Calculated properties

[HSE06] AlGa₄As₃Sb₂ [R3m], -2.4% biaxial strain in the (10-10) plane: mean atomic volume = 24.4 Å³/atom